Relaxed structures from a DFT study of Ag on Zn's site next to a vacancy of Zn in ZnO (P63mc)

They can include metastable forms and reference structures, such as a clean host or a free molecule. Learned potentials proposed many of the starting structures, and made any amorphous part.

A periodic cell (AgO150Zn148, charge -1), relaxed in r2SCAN:
299
Lattice="16.1778 0 0 -8.0889 14.0103 0 0 0 15.6339" pbc="T T T"
Zn 6.473 1.878 0
Zn 9.706 1.879 0.002
Zn 12.939 1.878 0
Zn 8.089 4.688 0.002
Zn 11.323 4.687 0.002
Zn -3.249 7.508 0.002
Zn 6.483 7.508 0.002
Zn 9.706 7.513 0.012
Zn -1.625 10.283 0.007
Zn 1.617 10.275 0
Zn 4.859 10.283 0.007
Zn -4.878 10.37 0.036
Zn 8.112 10.37 0.036
Zn -3.219 13.112 0.004
Zn 0.004 13.085 -0.001
Zn 3.23 13.085 -0.001
Zn 6.453 13.112 0.004
Ag -6.472 13.649 0.485
O -0.079 1.838 1.836
O 3.313 1.838 1.836
O 1.617 4.635 1.944
O 6.48 1.842 1.971
O 12.932 1.842 1.971
O 9.706 1.86 1.977
O -1.594 4.634 1.967
O 4.829 4.634 1.967
O 8.082 4.655 1.978
O 11.33 4.655 1.978
O -3.213 7.422 1.977
O 0.009 7.448 1.974
O 3.226 7.448 1.974
O 6.448 7.422 1.977
O 9.706 7.455 1.987
O -4.798 10.177 1.999
O 8.032 10.176 1.999
O -1.597 10.251 1.985
O 1.617 10.259 1.978
O 4.831 10.251 1.985
O -3.201 13.039 1.985
O 6.435 13.039 1.985
O 0.012 13.065 1.975
O 3.222 13.064 1.976
O -6.472 12.553 2.072
Zn 4.804 0.919 2.581
Zn 8.088 0.923 2.604
Zn 11.324 0.923 2.604
Zn 14.608 0.919 2.581
Zn 0.039 3.609 2.556
Zn 3.195 3.609 2.556
Zn 6.452 3.711 2.586
Zn 9.706 3.728 2.6
Zn 12.96 3.71 2.586
Zn -1.596 6.487 2.601
Zn 1.617 6.485 2.592
Zn 4.83 6.487 2.601
Zn 8.085 6.526 2.604
Zn 11.327 6.526 2.604
Zn -3.189 9.277 2.621
Zn 0.012 9.31 2.61
Zn 3.222 9.31 2.61
Zn 6.424 9.277 2.621
Zn 9.706 9.343 2.6
Zn -1.587 12.118 2.616
Zn 1.617 12.124 2.611
Zn 4.821 12.118 2.616
Zn -4.741 12.047 2.658
Zn 7.975 12.047 2.658
O -0.006 3.709 4.54
O 3.241 3.709 4.54
O 4.874 0.912 4.563
O 8.096 0.917 4.584
O 11.315 0.917 4.584
O 14.538 0.912 4.563
O 6.475 3.723 4.57
O 9.706 3.727 4.58
O 12.936 3.723 4.57
O -1.613 6.517 4.58
O 1.617 6.509 4.572
O 4.847 6.517 4.58
O 8.087 6.527 4.585
O 11.325 6.527 4.585
O -3.217 9.307 4.6
O 0.005 9.319 4.589
O 3.229 9.319 4.589
O 6.451 9.307 4.6
O 9.706 9.32 4.588
O -4.819 12.088 4.615
O -1.605 12.119 4.593
O 1.617 12.123 4.589
O 4.839 12.119 4.593
O 8.053 12.088 4.615
O 1.617 0.89 4.843
Zn 0.013 1.826 5.155
Zn 3.221 1.826 5.155
Zn 6.47 1.854 5.193
Zn 9.706 1.861 5.207
Zn 12.942 1.854 5.193
Zn -1.607 4.638 5.182
Zn 1.617 4.621 5.168
Zn 4.841 4.638 5.182
Zn 8.085 4.657 5.203
Zn 11.327 4.657 5.203
Zn -3.227 7.441 5.219
Zn 0.005 7.446 5.203
Zn 3.229 7.446 5.203
Zn 6.461 7.441 5.219
Zn 9.706 7.456 5.214
Zn -4.846 10.224 5.228
Zn 8.08 10.224 5.228
Zn -1.611 10.255 5.223
Zn 1.617 10.258 5.217
Zn 4.845 10.255 5.223
Zn -6.472 13.044 5.155
Zn -3.225 13.071 5.212
Zn 0.003 13.065 5.216
Zn 3.231 13.065 5.216
Zn 6.459 13.071 5.212
O -0.038 1.873 7.187
O 3.272 1.873 7.187
O 6.485 1.862 7.176
O 9.706 1.866 7.186
O 12.927 1.862 7.176
O -1.625 4.671 7.165
O 1.617 4.665 7.154
O 4.859 4.671 7.165
O 8.091 4.669 7.184
O 11.321 4.668 7.184
O -3.237 7.463 7.197
O -0.001 7.466 7.183
O 3.235 7.466 7.183
O 6.471 7.463 7.197
O 9.706 7.468 7.197
O -4.849 10.244 7.203
O 8.083 10.244 7.203
O -1.616 10.262 7.202
O 1.617 10.265 7.196
O 4.85 10.262 7.202
O -6.472 13.012 7.191
O -3.224 13.061 7.19
O 0.003 13.066 7.195
O 3.231 13.066 7.195
O 6.458 13.061 7.19
Zn 1.617 0.913 7.668
Zn 4.862 0.924 7.797
Zn 8.092 0.927 7.811
Zn 11.32 0.927 7.811
Zn 14.55 0.924 7.797
Zn -0.002 3.729 7.777
Zn 3.237 3.729 7.777
Zn 6.469 3.73 7.795
Zn 9.706 3.733 7.812
Zn 12.943 3.73 7.795
Zn -1.616 6.528 7.808
Zn 1.617 6.524 7.795
Zn 4.851 6.528 7.808
Zn 8.09 6.532 7.82
Zn 11.322 6.532 7.82
Zn -3.232 9.328 7.835
Zn 0.001 9.328 7.821
Zn 3.233 9.328 7.821
Zn 6.466 9.328 7.835
Zn 9.706 9.334 7.841
Zn -4.849 12.125 7.802
Zn -1.615 12.132 7.825
Zn 1.617 12.132 7.825
Zn 4.849 12.132 7.825
Zn 8.083 12.125 7.802
O 1.617 0.936 9.709
O 4.872 0.925 9.781
O 8.095 0.933 9.789
O 11.317 0.933 9.789
O 14.54 0.925 9.781
O 6.478 3.742 9.775
O 9.706 3.74 9.792
O 12.934 3.742 9.775
O -0.007 3.758 9.761
O 3.242 3.758 9.761
O 8.092 6.546 9.801
O 11.32 6.546 9.801
O -1.625 6.55 9.788
O 1.617 6.552 9.774
O 4.859 6.55 9.788
O -3.244 9.349 9.814
O -0.002 9.343 9.8
O 3.236 9.343 9.8
O 6.478 9.349 9.814
O 9.706 9.353 9.821
O -4.845 12.138 9.784
O -1.616 12.141 9.803
O 1.617 12.141 9.803
O 4.85 12.141 9.803
O 8.079 12.138 9.784
Zn 0.002 1.87 10.327
Zn 3.233 1.87 10.327
Zn 6.476 1.874 10.403
Zn 9.706 1.873 10.42
Zn 12.936 1.874 10.403
Zn -1.626 4.676 10.398
Zn 1.617 4.677 10.381
Zn 4.86 4.676 10.398
Zn 8.089 4.675 10.42
Zn 11.323 4.675 10.42
Zn -3.239 7.479 10.43
Zn -0.001 7.471 10.417
Zn 3.236 7.471 10.417
Zn 6.474 7.479 10.43
Zn 9.706 7.483 10.436
Zn -1.62 10.275 10.433
Zn 1.617 10.273 10.428
Zn 4.854 10.275 10.433
Zn -6.472 13.086 10.356
Zn -3.242 13.073 10.424
Zn -0.001 13.079 10.425
Zn 3.236 13.079 10.425
Zn 6.476 13.073 10.424
Zn -4.856 10.294 10.456
Zn 8.09 10.294 10.456
O -0.023 1.897 12.313
O 3.257 1.897 12.313
O -6.472 13.097 12.341
O 6.485 1.886 12.379
O 9.706 1.879 12.398
O 12.927 1.886 12.379
O -1.639 4.695 12.373
O 1.617 4.691 12.355
O 4.873 4.695 12.373
O 8.093 4.69 12.398
O 11.319 4.69 12.398
O -3.245 7.5 12.408
O -0.004 7.481 12.395
O 3.238 7.481 12.395
O 6.48 7.5 12.408
O 9.706 7.505 12.415
O -4.862 10.327 12.437
O -1.622 10.283 12.41
O 1.617 10.278 12.405
O 4.856 10.283 12.41
O 8.096 10.327 12.437
O -3.253 13.076 12.402
O -0.004 13.082 12.403
O 3.238 13.082 12.403
O 6.487 13.076 12.402
Zn 1.617 0.964 12.868
Zn 4.855 0.949 12.976
Zn 8.088 0.943 13.026
Zn 11.324 0.943 13.027
Zn 14.557 0.949 12.976
Zn 6.474 3.748 13.023
Zn 9.706 3.747 13.029
Zn 12.938 3.748 13.022
Zn -0.007 3.757 12.963
Zn 3.241 3.757 12.963
Zn 1.617 6.545 13.018
Zn -1.627 6.553 13.025
Zn 4.861 6.553 13.025
Zn 8.092 6.555 13.035
Zn 11.32 6.555 13.035
Zn -0.005 9.346 13.032
Zn 3.239 9.346 13.032
Zn -3.251 9.369 13.047
Zn 6.485 9.369 13.047
Zn 1.617 12.148 13.028
Zn -1.63 12.155 13.031
Zn 4.864 12.155 13.031
Zn 9.706 9.371 13.059
Zn -4.894 12.199 13.099
Zn 8.128 12.199 13.099
O 1.617 1.161 14.8
O 4.883 0.947 14.943
O 14.529 0.947 14.943
O -0.015 3.807 14.93
O 3.25 3.807 14.93
O 8.094 0.94 15.001
O 11.318 0.94 15.001
O 6.476 3.75 14.998
O 9.706 3.748 15.005
O 12.936 3.749 14.998
O -1.634 6.566 15
O 1.617 6.558 14.993
O 4.869 6.566 15
O 8.096 6.559 15.011
O 11.316 6.559 15.012
O -0.006 9.347 15.009
O 3.24 9.347 15.009
O -3.264 9.383 15.022
O 6.498 9.383 15.022
O 9.706 9.387 15.034
O 1.617 12.142 15.004
O -1.613 12.15 15.009
O 4.847 12.15 15.009
O -4.871 12.241 15.064
O 8.106 12.241 15.064
Zn -0.059 1.946 15.564
Zn 3.293 1.946 15.564
Zn -1.626 4.693 15.63
Zn 1.617 4.677 15.604
Zn 4.86 4.693 15.63
Zn -0.004 7.475 15.631
Zn 3.238 7.475 15.631

A periodic cell (AgO150Zn148, charge -2, net moment 1 μB), relaxed in r2SCAN:
299
Lattice="16.1778 0 0 -8.0889 14.0103 0 0 0 15.6339" pbc="T T T"
Zn 6.455 1.868 0.003
Zn 9.706 1.874 0.003
Zn 12.957 1.868 0.003
Zn -1.619 4.684 0.003
Zn 4.853 4.685 0.003
Zn 8.086 4.675 0.006
Zn 11.326 4.675 0.006
Zn -3.245 7.491 0.002
Zn 6.479 7.491 0.002
Zn 9.706 7.494 0.012
Zn -4.871 10.34 0.013
Zn -1.632 10.288 0.001
Zn 1.617 10.279 0
Zn 4.866 10.288 0.001
Zn 8.106 10.34 0.013
Zn 0 13.087 -0.001
Zn 3.235 13.087 -0.001
Ag -6.472 13.589 0.451
O -0.133 1.914 1.853
O 3.367 1.914 1.853
O 1.617 4.673 1.947
O 6.494 1.849 1.973
O 12.918 1.849 1.973
O 9.706 1.863 1.979
O -1.615 4.674 1.972
O 4.849 4.674 1.972
O 8.085 4.659 1.982
O 11.327 4.659 1.982
O -3.223 7.438 1.978
O 6.457 7.438 1.978
O 0.005 7.469 1.976
O 3.229 7.469 1.976
O 9.706 7.457 1.988
O -4.808 10.186 1.982
O 8.042 10.186 1.982
O -1.601 10.261 1.981
O 1.617 10.269 1.979
O 4.836 10.261 1.981
O -3.2 13.048 1.976
O 6.434 13.048 1.976
O 0.014 13.069 1.977
O 3.22 13.069 1.977
O -6.472 12.694 2.234
Zn 4.802 0.923 2.576
Zn 8.089 0.927 2.605
Zn 11.323 0.927 2.605
Zn 14.61 0.923 2.576
Zn 0.03 3.66 2.562
Zn 3.204 3.66 2.563
Zn 6.447 3.714 2.583
Zn 9.706 3.73 2.601
Zn 12.965 3.714 2.583
Zn -1.602 6.516 2.605
Zn 1.617 6.514 2.594
Zn 4.836 6.516 2.605
Zn 8.085 6.529 2.603
Zn 11.327 6.529 2.603
Zn -3.2 9.296 2.613
Zn 0.008 9.328 2.609
Zn 3.226 9.328 2.609
Zn 6.435 9.296 2.613
Zn 9.706 9.353 2.594
Zn -1.596 12.131 2.608
Zn 1.617 12.133 2.612
Zn 4.83 12.131 2.608
Zn -4.752 12.058 2.651
Zn 7.986 12.058 2.651
O 4.88 0.919 4.565
O 8.099 0.923 4.586
O 11.313 0.923 4.586
O 14.532 0.919 4.565
O -0.008 3.736 4.553
O 3.242 3.736 4.553
O 6.476 3.731 4.571
O 9.706 3.73 4.583
O 12.936 3.731 4.571
O -1.614 6.532 4.585
O 1.617 6.53 4.576
O 4.848 6.532 4.585
O 8.086 6.529 4.586
O 11.326 6.529 4.586
O -3.217 9.312 4.594
O 0.005 9.331 4.589
O 3.229 9.331 4.589
O 6.451 9.312 4.594
O 9.706 9.32 4.584
O -4.8 12.085 4.632
O -1.6 12.127 4.589
O 1.617 12.13 4.591
O 4.834 12.127 4.589
O 8.034 12.085 4.632
O 1.617 0.909 4.919
Zn 0.002 1.847 5.139
Zn 3.233 1.847 5.139
Zn -6.472 13.043 5.089
Zn 6.472 1.861 5.19
Zn 9.706 1.865 5.211
Zn 12.94 1.861 5.19
Zn 1.617 4.642 5.172
Zn -1.613 4.653 5.184
Zn 4.847 4.653 5.184
Zn 8.085 4.66 5.203
Zn 11.327 4.66 5.203
Zn -3.231 7.45 5.218
Zn 0.004 7.459 5.206
Zn 3.23 7.459 5.206
Zn 6.465 7.45 5.218
Zn 9.706 7.459 5.209
Zn -4.847 10.23 5.225
Zn 8.081 10.23 5.225
Zn -1.616 10.265 5.217
Zn 1.617 10.266 5.218
Zn 4.85 10.265 5.217
Zn -3.222 13.079 5.21
Zn 0.003 13.071 5.216
Zn 3.231 13.071 5.216
Zn 6.456 13.079 5.21
O -0.05 1.888 7.179
O 3.284 1.888 7.179
O 6.491 1.868 7.173
O 9.706 1.868 7.19
O 12.921 1.868 7.173
O -1.63 4.679 7.168
O 1.617 4.679 7.158
O 4.864 4.679 7.168
O 8.092 4.669 7.185
O 11.32 4.669 7.185
O -3.237 7.464 7.196
O -0.001 7.473 7.187
O 3.235 7.473 7.187
O 6.471 7.464 7.196
O 9.706 7.462 7.191
O -4.846 10.238 7.201
O 8.081 10.238 7.201
O -1.614 10.265 7.197
O 1.617 10.27 7.198
O 4.848 10.265 7.197
O -6.472 13.005 7.16
O -3.217 13.066 7.19
O 0.006 13.07 7.195
O 3.229 13.07 7.195
O 6.451 13.066 7.19
Zn 1.617 0.912 7.603
Zn 4.863 0.93 7.788
Zn 8.091 0.93 7.814
Zn 11.321 0.93 7.814
Zn 14.549 0.93 7.788
Zn -0.002 3.737 7.773
Zn 3.236 3.737 7.773
Zn 6.468 3.732 7.797
Zn 9.706 3.735 7.815
Zn 12.944 3.732 7.797
Zn -1.616 6.533 7.811
Zn 1.617 6.532 7.802
Zn 4.85 6.533 7.811
Zn 8.089 6.533 7.82
Zn 11.323 6.533 7.82
Zn -3.229 9.33 7.831
Zn 0.001 9.334 7.824
Zn 3.233 9.334 7.824
Zn 6.463 9.33 7.831
Zn 9.706 9.332 7.83
Zn -4.854 12.13 7.778
Zn -1.614 12.135 7.822
Zn 1.617 12.137 7.828
Zn 4.848 12.135 7.822
Zn 8.088 12.13 7.778
O 1.617 0.934 9.665
O 4.874 0.927 9.768
O 8.094 0.934 9.792
O 11.317 0.934 9.792
O 14.538 0.927 9.768
O 6.477 3.741 9.777
O 9.706 3.739 9.795
O 12.935 3.741 9.777
O -0.006 3.761 9.755
O 3.24 3.761 9.755
O -1.622 6.549 9.79
O 4.857 6.549 9.79
O 8.091 6.541 9.799
O 11.321 6.541 9.799
O 1.617 6.554 9.78
O -3.237 9.343 9.807
O -0.001 9.344 9.801
O 3.235 9.344 9.801
O 6.471 9.343 9.807
O 9.706 9.342 9.807
O -4.844 12.135 9.763
O -1.611 12.139 9.798
O 1.617 12.143 9.805
O 4.846 12.139 9.798
O 8.078 12.135 9.763
Zn 0.01 1.865 10.306
Zn 3.224 1.865 10.306
Zn -6.472 13.092 10.334
Zn 6.47 1.872 10.408
Zn 9.706 1.871 10.425
Zn 12.942 1.872 10.408
Zn -1.621 4.672 10.402
Zn 1.617 4.674 10.385
Zn 4.855 4.672 10.402
Zn 8.087 4.672 10.424
Zn 11.325 4.672 10.424
Zn -3.239 7.477 10.431
Zn -0.002 7.472 10.422
Zn 3.236 7.472 10.422
Zn 6.473 7.477 10.431
Zn 9.706 7.48 10.435
Zn -4.857 10.291 10.434
Zn -1.621 10.277 10.435
Zn 1.617 10.275 10.432
Zn 4.855 10.277 10.435
Zn 8.091 10.291 10.434
Zn -3.245 13.074 10.408
Zn -0.004 13.08 10.429
Zn 3.238 13.08 10.429
Zn 6.48 13.074 10.408
O -0.025 1.895 12.285
O 3.259 1.895 12.285
O -6.472 13.092 12.316
O 6.481 1.882 12.38
O 9.706 1.874 12.401
O 12.931 1.882 12.38
O -1.634 4.689 12.374
O 1.617 4.688 12.357
O 4.868 4.689 12.374
O 8.091 4.681 12.401
O 11.321 4.681 12.401
O -3.242 7.489 12.406
O -0.003 7.481 12.398
O 3.237 7.481 12.398
O 6.476 7.489 12.406
O 9.706 7.489 12.411
O -4.861 10.302 12.406
O -1.621 10.282 12.409
O 1.617 10.278 12.408
O 4.855 10.282 12.409
O 8.095 10.302 12.406
O -3.247 13.078 12.379
O -0.004 13.081 12.404
O 3.238 13.081 12.404
O 6.481 13.078 12.379
Zn 1.617 0.96 12.87
Zn 4.839 0.945 12.978
Zn 8.083 0.942 13.031
Zn 11.329 0.942 13.031
Zn 14.573 0.945 12.978
Zn -0.002 3.738 12.973
Zn 3.236 3.738 12.973
Zn 6.467 3.742 13.028
Zn 9.706 3.742 13.032
Zn 12.945 3.742 13.028
Zn -1.623 6.545 13.028
Zn 1.617 6.538 13.023
Zn 4.857 6.545 13.028
Zn 8.09 6.549 13.037
Zn 11.322 6.549 13.037
Zn -0.006 9.347 13.036
Zn 3.24 9.347 13.036
Zn -3.253 9.364 13.041
Zn 6.487 9.364 13.041
Zn 9.706 9.365 13.046
Zn -1.639 12.158 13.034
Zn 1.617 12.15 13.032
Zn 4.873 12.158 13.034
Zn -4.892 12.186 13.071
Zn 8.126 12.186 13.071
O 1.617 1.206 14.776
O 4.871 0.945 14.941
O 14.541 0.945 14.941
O -0.017 3.81 14.933
O 3.251 3.81 14.933
O 8.091 0.943 15.004
O 11.321 0.943 15.004
O 6.474 3.744 15.001
O 9.706 3.743 15.007
O 12.938 3.744 15.001
O 8.094 6.543 15.012
O 11.318 6.543 15.012
O -1.628 6.559 15
O 1.617 6.562 14.996
O 4.863 6.559 15
O -3.247 9.353 15.012
O -0.005 9.35 15.011
O 3.239 9.35 15.011
O 6.481 9.353 15.012
O 9.706 9.353 15.018
O 1.617 12.147 15.007
O -4.819 12.164 15.008
O -1.607 12.152 15.007
O 4.841 12.152 15.007
O 8.054 12.164 15.008
Zn -0.023 1.93 15.592
Zn 3.257 1.93 15.592
Zn 1.617 4.671 15.604
Zn -0.005 7.477 15.631
Zn 3.239 7.477 15.631
Zn -3.246 13.104 15.627
Zn 6.48 13.104 15.627

A periodic cell (AgO150Zn148, net moment 1 μB), relaxed in HSEsol:
299
Lattice="16.0773 0 0 -8.0386 13.9233 0 0 0 15.5023" pbc="T T T"
Zn 6.44 1.871 0
Zn 12.852 1.871 0
Zn 9.646 7.462 0.006
Zn -1.611 10.217 0.003
Zn 4.825 10.217 0.003
Zn -4.844 10.288 0.035
Zn 8.058 10.288 0.035
Zn -3.182 13.033 0.013
Zn 6.396 13.033 0.013
Ag -6.432 13.492 0.467
O -0.052 1.805 1.871
O 3.266 1.805 1.871
O 1.607 4.611 1.942
O 6.443 1.834 1.961
O 9.646 1.85 1.96
O 12.849 1.834 1.961
O -1.587 4.606 1.956
O 4.801 4.606 1.956
O 8.033 4.627 1.961
O 11.259 4.627 1.961
O -3.194 7.375 1.958
O 0.008 7.405 1.957
O 3.206 7.405 1.957
O 6.408 7.375 1.958
O 9.646 7.405 1.969
O -4.769 10.104 1.986
O 7.983 10.104 1.986
O -1.587 10.187 1.968
O 1.607 10.197 1.96
O 4.801 10.187 1.968
O -6.432 12.462 2.039
O -3.176 12.957 1.979
O 0.014 12.984 1.958
O 3.2 12.984 1.958
O 6.39 12.957 1.979
Zn 0.032 3.597 2.525
Zn 3.182 3.597 2.525
Zn 4.792 0.913 2.553
Zn 8.043 0.916 2.577
Zn 11.248 0.916 2.577
Zn 14.499 0.913 2.553
Zn 6.417 3.692 2.563
Zn 9.646 3.706 2.573
Zn 12.874 3.692 2.563
Zn -1.585 6.451 2.572
Zn 1.607 6.455 2.567
Zn 4.799 6.451 2.572
Zn 8.034 6.484 2.577
Zn 11.257 6.484 2.577
Zn -3.163 9.213 2.594
Zn 6.377 9.213 2.594
Zn 0.014 9.254 2.583
Zn 3.2 9.254 2.583
Zn 9.646 9.272 2.579
Zn -4.69 11.948 2.623
Zn 7.904 11.948 2.623
Zn -1.567 12.039 2.59
Zn 1.607 12.048 2.583
Zn 4.781 12.039 2.59
O 4.839 0.901 4.536
O 8.047 0.909 4.545
O 11.244 0.909 4.545
O 14.452 0.901 4.536
O 0.001 3.686 4.513
O 3.213 3.686 4.513
O 6.431 3.698 4.536
O 9.646 3.704 4.542
O 12.861 3.698 4.536
O -1.601 6.481 4.541
O 1.607 6.476 4.536
O 4.815 6.481 4.541
O 8.036 6.488 4.547
O 11.256 6.488 4.547
O 0.006 9.264 4.549
O 3.208 9.264 4.549
O 1.607 12.048 4.549
O -3.194 9.253 4.561
O 6.408 9.253 4.561
O 9.646 9.269 4.554
O -4.79 12.021 4.574
O -1.592 12.043 4.556
O 4.806 12.043 4.556
O 8.004 12.021 4.574
O 1.607 0.886 4.809
Zn 6.446 1.844 5.148
Zn 12.845 1.844 5.148
Zn -1.604 4.625 5.136
Zn 1.607 4.618 5.129
Zn 4.819 4.625 5.136
Zn -0.084 1.875 5.157
Zn 3.298 1.875 5.157
Zn 9.646 1.85 5.16
Zn 8.036 4.63 5.155
Zn 11.255 4.63 5.155
Zn -3.208 7.396 5.172
Zn 0.004 7.408 5.159
Zn 3.21 7.408 5.159
Zn 6.422 7.396 5.172
Zn 9.646 7.409 5.167
Zn -4.808 10.15 5.182
Zn 8.022 10.15 5.182
Zn -1.596 10.19 5.179
Zn 1.607 10.195 5.171
Zn 4.81 10.19 5.179
Zn -6.432 12.85 5.15
Zn -3.188 12.979 5.172
Zn 0.008 12.982 5.172
Zn 3.206 12.982 5.172
Zn 6.402 12.979 5.172
O -0.005 1.844 7.115
O 3.219 1.844 7.115
O 6.432 1.851 7.117
O 9.646 1.855 7.126
O 12.86 1.851 7.117
O -1.608 4.633 7.107
O 1.607 4.631 7.1
O 4.822 4.633 7.107
O 8.039 4.64 7.123
O 11.252 4.64 7.123
O -3.217 7.42 7.137
O -0.001 7.418 7.125
O 3.215 7.418 7.125
O 6.431 7.42 7.137
O 9.646 7.426 7.136
O -4.825 10.196 7.143
O -1.609 10.202 7.144
O 1.607 10.203 7.136
O 4.823 10.202 7.144
O 8.039 10.196 7.143
O -6.432 12.977 7.109
O -3.212 12.985 7.133
O 0 12.988 7.137
O 3.214 12.988 7.137
O 6.426 12.985 7.133
Zn 1.607 0.913 7.737
Zn 4.837 0.916 7.745
Zn 8.041 0.925 7.744
Zn 11.251 0.925 7.744
Zn 14.455 0.916 7.745
Zn -0.001 3.715 7.725
Zn 3.215 3.715 7.725
Zn 6.432 3.71 7.732
Zn 9.646 3.712 7.743
Zn 12.86 3.71 7.732
Zn -1.608 6.488 7.741
Zn 1.607 6.488 7.732
Zn 4.822 6.488 7.741
Zn -4.814 12.052 7.748
Zn 8.028 12.052 7.748
Zn 8.04 6.493 7.752
Zn 11.251 6.493 7.752
Zn -3.215 9.272 7.767
Zn 0.001 9.271 7.753
Zn 3.213 9.271 7.753
Zn 6.429 9.272 7.767
Zn 9.646 9.275 7.777
Zn -1.604 12.058 7.762
Zn 1.607 12.059 7.756
Zn 4.818 12.058 7.762
O 1.607 0.93 9.696
O 4.831 0.924 9.704
O 8.041 0.93 9.708
O 11.25 0.93 9.708
O 14.46 0.924 9.704
O -0.005 3.724 9.685
O 3.219 3.724 9.685
O 6.434 3.718 9.697
O 9.646 3.718 9.709
O 12.857 3.718 9.697
O -1.614 6.506 9.706
O 1.607 6.504 9.696
O 4.828 6.506 9.706
O 8.042 6.506 9.718
O 11.25 6.506 9.718
O -3.227 9.294 9.732
O -0.003 9.285 9.717
O 3.217 9.285 9.717
O 6.441 9.294 9.732
O 9.646 9.301 9.743
O -4.823 12.073 9.706
O -1.613 12.071 9.725
O 1.607 12.068 9.72
O 4.827 12.071 9.725
O 8.037 12.073 9.706
Zn -0.012 1.867 10.291
Zn 3.226 1.867 10.291
Zn 6.437 1.864 10.321
Zn 9.646 1.862 10.329
Zn 12.855 1.864 10.321
Zn -1.615 4.648 10.317
Zn 1.607 4.648 10.306
Zn 4.83 4.648 10.317
Zn 8.039 4.647 10.33
Zn 11.253 4.647 10.33
Zn -3.219 7.434 10.339
Zn -0.001 7.426 10.327
Zn 3.216 7.426 10.327
Zn 6.433 7.434 10.339
Zn 9.646 7.438 10.345
Zn -1.609 10.213 10.342
Zn 1.607 10.21 10.335
Zn 4.823 10.213 10.342
Zn -6.432 12.99 10.321
Zn -3.223 12.994 10.349
Zn -0.001 12.999 10.335
Zn 3.215 12.999 10.335
Zn 6.437 12.994 10.349
Zn -4.825 10.231 10.373
Zn 8.039 10.231 10.373
O -0.02 1.884 12.249
O 3.234 1.884 12.249
O 6.44 1.873 12.282
O 9.646 1.869 12.293
O 12.852 1.873 12.282
O -1.622 4.662 12.277
O 1.607 4.656 12.265
O 4.836 4.662 12.277
O 8.041 4.66 12.294
O 11.25 4.66 12.294
O -0.003 7.433 12.29
O 3.218 7.433 12.29
O -3.224 7.453 12.303
O 6.438 7.453 12.303
O 9.646 7.461 12.31
O -1.611 10.22 12.305
O 1.607 10.214 12.299
O 4.825 10.22 12.305
O -4.83 10.269 12.341
O 8.044 10.269 12.341
O -6.432 13.011 12.278
O -3.235 12.999 12.314
O -0.004 13.003 12.299
O 3.218 13.003 12.299
O 6.449 12.999 12.314
Zn 1.607 0.956 12.786
Zn 4.83 0.945 12.893
Zn 8.039 0.938 12.914
Zn 11.252 0.938 12.914
Zn 14.462 0.945 12.893
Zn -0.007 3.738 12.879
Zn 3.221 3.738 12.879
Zn 6.434 3.726 12.912
Zn 9.646 3.725 12.915
Zn 12.857 3.726 12.912
Zn -1.616 6.514 12.912
Zn 1.607 6.507 12.907
Zn 4.831 6.514 12.912
Zn 8.042 6.515 12.921
Zn 11.249 6.515 12.921
Zn -3.227 9.309 12.933
Zn -0.003 9.288 12.916
Zn 3.217 9.288 12.916
Zn 6.441 9.309 12.933
Zn 9.646 9.313 12.944
Zn -1.615 12.078 12.919
Zn 1.607 12.073 12.912
Zn 4.829 12.078 12.919
Zn -4.855 12.122 13.008
Zn 8.069 12.122 13.008
O 1.607 1.08 14.72
O 4.846 0.945 14.847
O 14.445 0.945 14.847
O -0.009 3.763 14.834
O 3.223 3.763 14.834
O 8.043 0.934 14.877
O 11.248 0.934 14.877
O 6.435 3.727 14.876
O 9.646 3.725 14.879
O 12.856 3.727 14.876
O -1.621 6.52 14.875
O 1.607 6.513 14.869
O 4.835 6.52 14.875
O 8.045 6.519 14.884
O 11.246 6.519 14.884
O -3.242 9.325 14.896
O -0.005 9.288 14.88
O 3.219 9.288 14.88
O 6.456 9.325 14.896
O 9.646 9.33 14.908
O -1.604 12.074 14.884
O 1.607 12.066 14.876
O 4.818 12.074 14.884
O -4.855 12.181 14.98
O 8.07 12.181 14.98
Zn -0.052 1.924 15.475
Zn 3.266 1.924 15.475
Zn 9.646 1.868 15.498
Zn -1.616 4.663 15.498
Zn 1.607 4.654 15.483
Zn 4.83 4.663 15.498
Zn 8.04 4.66 15.499
Zn 11.251 4.66 15.499
Zn -0.003 7.43 15.495
Zn 3.217 7.43 15.495
Zn -3.226 7.457 15.498
Zn 6.44 7.457 15.498
Zn 1.607 10.21 15.496
Zn 0.007 13.002 15.495
Zn 3.207 13.002 15.495
